First-principles data

Within r2SCAN+rVV10//rev-vdW-DF2, the reaction HCOOH* → CHOH* + O* on Ru(10-15) precovered with 1.8 acac per nm² (1.69 nm² cell, acac: acetylacetonate) (remark: the same calculation in rev-vdW-DF2 missed its lab check on clean surfaces' barriers; the barrier may be far too high, as the path may not begin at the reactant's lowest pose; the barrier may be too low, as DFT didn't follow the whole path; any barrier to entering the layer is left out) is found to have a transition-state level on the energy profile, with the gas-phase reactant as zero of -1.01 eV. the aqueous oxidation of the Si-Si bond of SiF3-SiH2CH3 (a cluster model of carbon-doped silicon) by HO2⁻ (stepwise oxidative pathway, 1 M etchant, 3 added explicit waters) was studied in ωB97M-V/SMD//B3LYP-D4 (remark: this method missed its lab check; another path, with a much lower barrier, may be taken instead), where its ΔG‡ at 25 °C (maximum rise in G from the reactants or any prior minimum) equals 37.2 kJ/mol and its log10 of the per-bond transition state theory rate in s⁻¹ at 25 °C in 1 M etchant equals 6.3. Within DD-PBE0, the O-site F dopant in amorphous InGaZnO (In/Ga/Zn = 1/2/1) (average over sites, Fermi energy at the conduction band bottom, with respect to ½F2 and ½O2) (remark: a learned potential made the glass; not checked against measurements) is found to have a formation energy of the defect in the +1 charge state of -0.38 eV. Within r2SCAN molecular dynamics, a recoiling Si atom in silica (α-quartz type, PKA coordinated by 4 O, 180-atom supercell, 0 K, recoil direction [0.27 -1 0.73 -0.64], 49° from the direction to a bonded neighbor, impact parameter 1.2 Å with the O atom 3.3 Å ahead) (remark: this method missed its lab check in oxides) is found to have an Ed (any lasting lattice damage) of 34.2 eV. The lithium-germanium pair (Li_{Ga}–Ge_{Ga}) in gallium nitride (charge 0, spin 1/2, about Cs symmetry, nucleus: Ge with 4 N at 1.83 to 1.89 Å, part of the defect, 5.12 Å from the atom with the most spin) was studied in PBEsol on HSE06 geometries, where its ⁷³Ge quadrupolar coupling constant equals 20.9 MHz and its integrated spin magnetization in the atom's Voronoi volume equals 0.001 electrons. F in a subsurface interstitial site below the Si-terminated (10-11) face of MoSi2 in its hexagonal form (F coverage 5.6 atoms/nm² (4 per cell), most weakly bound atom at its most stable subsurface site within 2.15 Å of the surface, the rest staying adsorbed) was studied in rev-vdW-DF2 (remark: metastable, as a structure with a displaced host atom lies lower), where its height h of F above the top atoms of the bare surface equals -2.11 Å, its nearest F–Si separation equals 1.76 Å, its nearest F–Mo separation equals 2.05 Å, its distance between F and its nearest F neighbour in the adsorbed layer equals 4.00 Å and its partial charge on F from Bader analysis equals -0.96 e. Within HSE06 hybrid DFT, a regular Ge-Ge bond with an added H atom near the nitrided GeO2/Ge(001) interface (in the germanium, 1.1 Å away from interface 2) (remark: one site in one model; the passivant doesn't stay bonded at the defect; the defect moves or rebonds away from this site) is found to have a total spin magnetic moment (q = 0) of 1 Bohr magnetons, a minimum bond length at the H atom (H–O bond), charge state 0 of 0.972 Å, a partial charge of the hydrogen atom from intrinsic atomic orbitals, charge state 0 of 0.39 e and a largest Hirshfeld-projected spin on any one atom, an Ge atom, charge state 0 of 0.45 Bohr magnetons. Within r2SCAN+rVV10, polar orthorhombic (Pca21) HfO2 with Sc on 12.5% of the cation sites and compensating vacancies on 3.12% of the O sites (film orientation (001), biaxial strain 0%, alloy model: one Hf28Sc4O62 SQS, domain state: single, tensor axes: 1 = long axis, 3 = P direction from the fluorite reference) is found to have a frozen-ion piezoelectric stress coefficient e33 of 0.52 C m⁻², an e33, ionic part of -1.46 C m⁻² and a clamped-ion elastic constant C33 of 446 GPa. A strontium substitutional on zinc in indium gallium zinc oxide [R3m, no. 160] (ordered supercell, charge state 0, 1E+20 defects/cc, isotropic average) was studied in r2SCAN + T-matrix and Boltzmann transport (remark: this method missed its lab check; the real, disordered material conducts heat much less well), where its lattice thermal conductivity at room temperature with defect scattering from the mass difference only equals 23.4 W m⁻¹ K⁻¹ and its κ_lat at room temperature with the defect modeled as a pure force-constant perturbation equals 16.3 W m⁻¹ K⁻¹. An In atom (bonded to 6 O at 2.06 to 2.40 Å) in amorphous InGaZnO_x (In/Ga/Zn molar ratio 3/2/1) (quenched structure 3, no defects) was studied in HSE06 on r2SCAN geometries (remark: such values missed their lab check, which had only other elements; a learned potential made the glass), where its ¹¹⁵In NQCC (C_Q) equals -214 MHz. Within LAK with a full core hole on r2SCAN geometries, an O atom (of a hydroxyl; neighbours Zn at 1.98 Å (which has 4 O), In at 2.17 Å (5 O), In at 2.58 Å (5 O); H at 0.982 Å; 0.98 Å from the defect) at interstitial H (charge +1; as a hydroxyl; nearest metals Zn at 2.5 Å, In at 2.6 Å, In at 2.9 Å, In at 3.1 Å and Ga at 3.2 Å) in amorphous InGaZnO_x (In/Ga/Zn molar ratio 4/2/3) (broadening width 1 eV, energies corrected to reproduce the experimental peak in ZnO) (remark: such values missed their lab check; a learned potential made the glass) is found to have an oxygen K-edge XAS onset (0.25 Mb cross-section threshold) of 533.29 eV, an O K-edge absorption centroid position in the 528–548 eV window of 539.13 eV, an E_peak (O K-edge XAS, peak 1 of 2) of 534.9 eV and an O K-edge absorption peak energy (2nd of 2 peaks) of 537.8 eV. Within r2SCAN+rVV10 on r2SCAN geometries, an interstitial Sb in organosilicate glass (SiCOH), CH3/Si = 1/3 (average of the lowest-energy sites of the cells) (remark: not checked against measurements; the glass is a bond-switching model) is found to have a transition level ε(+2/+1) measured from the VBM of 0.59 eV, a transition level ε(+1/0) measured from the VBM of 2.45 eV and an acceptor ionization energy (0/-1) of 4.84 eV. Within HSE06-D3(BJ)//r2SCAN+rVV10, the etch step (*Si)2(*SiH)SiF + HF(g) + H2O(g) → (*Si)(*SiH)SiF2 + *SiH + H2O(g) (HF breaking the Si-Si back bond, with H2O as the proton's relay; doped with As; As in place of a subsurface Si, two bonds from the site) on Si(100)-(2×1), with one H on each dimer atom (1.18 nm² cell) (remark: not checked against measurements; a state is metallic, and so sensitive to the k-mesh; for very heavy doping, and the dopant's effect is uncertain by about 0.1 eV; its electronic state is in doubt) is found to have a ΔE (separated reactants → separated products) of -0.52 eV, a ΔE (separated reactants → adsorbed products) of -0.90 eV and an E_des of the gaseous product of 0.38 eV. Within PBEsol on HSE06 geometries, the nitrogen-magnesium pair (N_{O}–Mg_{Zr}) in monoclinic zirconia (charge +2, spin 1/2, on the O site with 3 Zr at a mean 2.09 Å, about C1 symmetry, nucleus: Zr with 7 O at 2.09 to 2.28 Å, 3.31 Å from the atom with the most spin) (remark: the isotropic part is numerically unsure by about 3 MHz; the isotropic part lacks core polarization) is found to have a ⁹¹Zr isotropic hyperfine coupling constant of -18.1 MHz. A Ga atom (bonded to 4 O; 3.10 Å from the defect) at interstitial H (charge -1; as a hydroxyl; nearest metals Zn at 2.4 Å, In at 2.7 Å, In at 3.1 Å, Ga at 3.1 Å and Ga at 3.2 Å) in amorphous In-Ga-Zn oxide (In:Ga:Zn = 4:1:1) was studied in LAK on r2SCAN geometries (remark: such values missed their lab check; a learned potential made the glass; it may ionize in a larger cell; metals trap two of the electrons, and in HSE06 such forms are almost never as stable as charge +1; includes a lasting rearrangement of the glass), where its nuclear quadrupole coupling constant C_Q of ⁷¹Ga equals 19.9 MHz. a shorted capacitor of polar (Pca21) Hf0.5Zr0.5O2 (001) between Ti-ended TiC(111) electrodes (8 cation planes thick, ordered alloy, rock-salt TiC strained to fit the film, abrupt single-domain model, polarization counted from cubic fluorite, polarized from bottom to top, with one O moved from the film's outermost layer into the electrode at the top interface, one per 79 Å², neutral cell, planes counted from the interface that the polarization points away from) was studied in r2SCAN+rVV10 (remark: not checked against measurements; an electrode reconstructed; the defect may be spread over several sites; the film became distorted at an interface), where its out-of-plane polar cation–anion displacement in cation layer 2 equals 0.27 Å, its out-of-plane polar cation–anion displacement in cation layer 3 equals 0.27 Å, its out-of-plane polar cation–anion displacement in cation layer 4 equals 0.28 Å, its out-of-plane polar cation–anion displacement in cation layer 5 equals 0.27 Å, its out-of-plane polar cation–anion displacement in cation layer 6 equals 0.27 Å and its out-of-plane polar cation–anion displacement in cation layer 7 equals 0.22 Å.